Sc4As2PSe (P4/mmm) | MS-PBEl | theoretical energy gap: 0.0 eV